Formula & Space group & Method & Remark & Result \\
\hline
RbKTl$_{2}$Au$_{4}$Te$_{4}$ & C2/m & r2SCAN & - & formation energy -0.50 eV per atom \\
Ba2HfZrSi2O10 & P-1 & PBEsol & doubtful: the cell and its end members may not have kept one structure & formation energy referenced to the C2/c phases of BaHfSiO$_{5}$ and BaZrSiO$_{5}$ -0.108 meV per atom \\
Li$_{3}$ReO$_{4}$ & I$\bar{4}$2m & GW (G0W0@r2SCAN) & - & calculated VBM–CBM gap 2.58 eV \\
ScRhNiGa & F-43m & PET-OMat-S (machine-learned potential) & - & formation energy -0.71 eV per atom \\